Calculated properties

crystal  system  method  remark  result
(110) facet of CoSi2, Co/Si-terminated, with adsorbed Co atoms  A = 1.21 nm²  rev-vdW-DF2  not checked against measurements; the surface itself rearranges; lies above a mixture of thinner and denser layers in rev-vdW-DF2  average formation energy per adsorbate with respect to solid Co, 9.9 adsorbates/nm² -0.01 eV; average formation energy per adsorbate with respect to solid Co, 14.8 adsorbates/nm² 0.19 eV
H/Al3Ta(110) adlayer system with atomic H on the Al termination  A = 1.4 nm²  rev-vdW-DF2  not checked against measurements  average formation energy per adsorbate with respect to H2 gas, 0.7 adsorbates/nm² 0.06 eV; average formation energy per adsorbate with respect to H2 gas, 6.5 adsorbates/nm² -0.13 eV; average formation energy per adsorbate with respect to H2 gas, 8.6 adsorbates/nm² -0.14 eV; average formation energy per adsorbate with respect to H2 gas, 10.8 adsorbates/nm² -0.14 eV; average formation energy per adsorbate with respect to H2 gas, 12.9 adsorbates/nm² -0.14 eV
atomic silicon adsorbed as a layer on Co/Si-terminated CoSi(100)  A = 1.17 nm²  optB88-vdW//rev-vdW-DF2  not checked against measurements  mean reaction energy per adsorbate for forming the adlayer from SiH4(g) and H2(g), at 0.9 nm⁻² -0.15 eV; mean reaction energy per adsorbate for forming the adlayer from SiH4(g) and H2(g), at 2.6 nm⁻² -0.27 eV; mean reaction energy per adsorbate for forming the adlayer from SiH4(g) and H2(g), at 12.8 nm⁻² -0.29 eV; mean reaction energy per adsorbate for forming the adlayer from SiH4(g) and H2(g), at 13.7 nm⁻² -0.25 eV; mean reaction energy per adsorbate for forming the adlayer from SiH4(g) and H2(g), at 15.4 nm⁻² -0.18 eV
(CH3)3CN adlayer on the Mo(111) surface  A = 1.55 nm²  RPBE//rev-vdW-DF2  not checked against measurements  integral formation energy per adsorbate at 0.6 nm⁻² coverage, vs. CH4(g), NH3(g) and H2(g) 3.17 eV; integral formation energy per adsorbate at 1.3 nm⁻² coverage, vs. CH4(g), NH3(g) and H2(g) 3.17 eV; integral formation energy per adsorbate at 1.9 nm⁻² coverage, vs. CH4(g), NH3(g) and H2(g) 3.18 eV; integral formation energy per adsorbate at 2.6 nm⁻² coverage, vs. CH4(g), NH3(g) and H2(g) 3.35 eV; integral formation energy per adsorbate at 3.2 nm⁻² coverage, vs. CH4(g), NH3(g) and H2(g) 3.64 eV; integral formation energy per adsorbate at 3.9 nm⁻² coverage, vs. CH4(g), NH3(g) and H2(g) 4.01 eV
adlayer of RhCp on Rh(111)  A = 1.57 nm²  rev-vdW-DF2  not checked against measurements  average formation energy per adsorbate at a coverage of 0.6 nm⁻², relative to bulk Rh and gas-phase CH4 and H2 5.03 eV; average formation energy per adsorbate at a coverage of 1.9 nm⁻², relative to bulk Rh and gas-phase CH4 and H2 4.99 eV; average formation energy per adsorbate at a coverage of 2.5 nm⁻², relative to bulk Rh and gas-phase CH4 and H2 5.01 eV; average formation energy per adsorbate at a coverage of 3.2 nm⁻², relative to bulk Rh and gas-phase CH4 and H2 5.11 eV; average formation energy per adsorbate at a coverage of 3.8 nm⁻², relative to bulk Rh and gas-phase CH4 and H2 5.15 eV; average formation energy per adsorbate at a coverage of 4.5 nm⁻², relative to bulk Rh and gas-phase CH4 and H2 5.23 eV
an adlayer of OH on Si-terminated ZrSi2(021) (axes c < a < b)  0.92 nm² cell  RPBE//rev-vdW-DF2  not checked against measurements; lies above a mixture of thinner and denser layers in rev-vdW-DF2  mean reaction energy per adsorbate for forming the adlayer from H2O(g) and H2(g), at 6.6 nm⁻² -0.76 eV
an adlayer of CH on Si-terminated C54-TiSi2(111)  1.36 nm² cell  r²SCAN+rVV10//rev-vdW-DF2  not checked against measurements; lies above a mixture of thinner and denser layers in rev-vdW-DF2; may be too high, as it was run without spin  mean reaction energy per adsorbate for forming the adlayer from CH4(g) and H2(g), at 6.6 nm⁻² 1.34 eV
layer of adsorbed OH on Ni/Si-terminated NiSi(010) (lattice parameters b < a < c)  A = 1.16 nm²  rev-vdW-DF2  not checked against measurements; the surface itself rearranges  mean reaction energy per adsorbate for forming the adlayer from H2O(g) and H2(g), at 8.7 nm⁻² -1.18 eV; mean reaction energy per adsorbate for forming the adlayer from H2O(g) and H2(g), at 10.4 nm⁻² -1.04 eV; mean reaction energy per adsorbate for forming the adlayer from H2O(g) and H2(g), at 12.1 nm⁻² -0.93 eV
CH3C adlayer on the Al/Rh-terminated RhAl(110) surface  A = 1.01 nm²  r²SCAN+rVV10//rev-vdW-DF2  not checked against measurements  mean reaction energy per adsorbate for forming the adlayer from CH4(g) and H2(g), at 1.0 nm⁻² 2.37 eV; mean reaction energy per adsorbate for forming the adlayer from CH4(g) and H2(g), at 2.0 nm⁻² 2.39 eV; mean reaction energy per adsorbate for forming the adlayer from CH4(g) and H2(g), at 4.0 nm⁻² 2.59 eV; mean reaction energy per adsorbate for forming the adlayer from CH4(g) and H2(g), at 4.9 nm⁻² 2.63 eV; mean reaction energy per adsorbate for forming the adlayer from CH4(g) and H2(g), at 5.9 nm⁻² 2.67 eV; mean reaction energy per adsorbate for forming the adlayer from CH4(g) and H2(g), at 6.9 nm⁻² 2.73 eV
NH2 overlayer on the Al-terminated (110) face of γ-TiAl  A = 1.37 nm²  RPBE//rev-vdW-DF2  not checked against measurements  mean reaction energy per adsorbate for forming the adlayer from NH3(g) and H2(g), at 0.7 nm⁻² -0.60 eV; mean reaction energy per adsorbate for forming the adlayer from NH3(g) and H2(g), at 2.9 nm⁻² -0.44 eV; mean reaction energy per adsorbate for forming the adlayer from NH3(g) and H2(g), at 4.4 nm⁻² -0.38 eV; mean reaction energy per adsorbate for forming the adlayer from NH3(g) and H2(g), at 10.2 nm⁻² -0.20 eV
CN on Si-terminated t-MoSi2(112)  A = 1.24 nm²  r²SCAN+rVV10//rev-vdW-DF2  not checked against measurements; the surface itself rearranges; lies above a mixture of thinner and denser layers in rev-vdW-DF2; may be far too high, as forms that rebuild the surface were set aside  integral formation energy per adsorbate at 12.9 nm⁻² coverage, vs. CH4(g), NH3(g) and H2(g) 3.21 eV
an adlayer of SiH on Ir(211)  1.09 nm² cell  r²SCAN+rVV10//rev-vdW-DF2  lies above a mixture of thinner and denser layers in rev-vdW-DF2  mean reaction energy per adsorbate for forming the adlayer from SiH4(g) and H2(g), at 12.8 nm⁻² -1.76 eV
(CH3)3CN adsorbate layer on the mixed Mo–N termination of β-Mo2N(001)  A = 1.08 nm²  optB88-vdW//rev-vdW-DF2  not checked against measurements; a forced packing, past saturation  integral formation energy per adsorbate at 4.6 nm⁻² coverage, vs. CH4(g), NH3(g) and H2(g) 2.36 eV; integral formation energy per adsorbate at 5.6 nm⁻² coverage, vs. CH4(g), NH3(g) and H2(g) 3.24 eV
an adlayer of OH on N-terminated ε-TaN(10-11)  1.12 nm² cell  RPBE//rev-vdW-DF2  not checked against measurements; at best metastable in rev-vdW-DF2  mean reaction energy per adsorbate for forming the adlayer from H2O(g) and H2(g), at 11.6 nm⁻² -0.87 eV; mean reaction energy per adsorbate for forming the adlayer from H2O(g) and H2(g), at 12.5 nm⁻² -0.70 eV
adlayer of Cp on Al/Sc-terminated Al3Sc(111)  A = 1.16 nm²  RPBE//rev-vdW-DF2  not checked against measurements; the surface itself rearranges  mean reaction energy per adsorbate for forming the adlayer from CH4(g) and H2(g), at 3.4 nm⁻² 6.24 eV
adlayer of Cp on Ru/Si-terminated CsCl-type RuSi(110)  A = 0.97 nm²  RPBE//rev-vdW-DF2  not checked against measurements  mean reaction energy per adsorbate for forming the adlayer from CH4(g) and H2(g), at 1.0 nm⁻² 6.88 eV; mean reaction energy per adsorbate for forming the adlayer from CH4(g) and H2(g), at 2.1 nm⁻² 6.93 eV; mean reaction energy per adsorbate for forming the adlayer from CH4(g) and H2(g), at 3.1 nm⁻² 7.13 eV; mean reaction energy per adsorbate for forming the adlayer from CH4(g) and H2(g), at 4.1 nm⁻² 7.38 eV